## Ge knocked out of Ge at +1% strain
VASP (LDA) results
displacement threshold energy: 7.35 eV
energy barrier to the displaced atom's return: 0.638 eV
pair relaxation volume ΔV_rel: -2.88 Å^3

## atom of thallium dislodged from its site in a GaSb lattice held at +0.3% strain
PBEsol Born-Oppenheimer dynamics results
displacement threshold energy: 6.54 eV

## atom of indium dislodged from its site in an InP lattice held at −2.5% strain
PBEsol Born-Oppenheimer dynamics results
displacement threshold energy: 11.0 eV

## In knocked out of GaP at +1% strain
VASP (LDA) results
displacement threshold energy: 12.2 eV
Frenkel-pair formation energy EFP: 5.84 eV
energy barrier to the displaced atom's return: 0.296 eV
pair relaxation volume ΔV_rel: -1.79 Å^3

## Ge primary knock-on atom in SiC
VASP (LDA) results
displacement threshold energy: 27.7 eV
minimum electron kinetic energy for displacement (E_min): 584 keV
Frenkel-pair formation energy EFP: 15.8 eV
energy barrier to the displaced atom's return: 0.586 eV

## Cd knocked out of GaP at +0.8% strain
VASP (LDA) results
displacement threshold energy: 9.06 eV
minimum electron kinetic energy for displacement (E_min): 347 keV
Frenkel-pair formation energy EFP: 4.50 eV
energy barrier to the displaced atom's return: 0.285 eV

## atom of gallium dislodged from its site in a GaAs lattice held at −2% strain
VASP (LDA) results
displacement threshold energy: 8.57 eV
Frenkel-pair formation energy EFP: 4.52 eV
energy barrier to the displaced atom's return: 0.388 eV
pair relaxation volume ΔV_rel: -6.06 Å^3

## atom of indium dislodged from its site in an AlAs lattice held at +1% strain
VASP (LDA) results
displacement threshold energy: 10.6 eV
Frenkel-pair formation energy EFP: 5.29 eV
energy barrier to the displaced atom's return: 0.365 eV
pair relaxation volume ΔV_rel: -3.52 Å^3

## atom of aluminum dislodged from its site in a GaAs lattice held at +1% strain
PBEsol Born-Oppenheimer dynamics results
displacement threshold energy: 7.46 eV

## Ga knocked out of AlP at −1% strain
VASP (LDA) results
displacement threshold energy: 9.74 eV
Frenkel-pair formation energy EFP: 5.73 eV
energy barrier to the displaced atom's return: 0.527 eV
pair relaxation volume ΔV_rel: -5.37 Å^3

## Tl knocked out of GaAs at −1.72% strain
PBEsol Born-Oppenheimer dynamics results
displacement threshold energy: 8.60 eV

## Sn displaced from its lattice site in Ge at −2% strain
VASP (LDA) results
displacement threshold energy: 12.3 eV
energy barrier to the displaced atom's return: 1.26 eV
pair relaxation volume ΔV_rel: -9.67 Å^3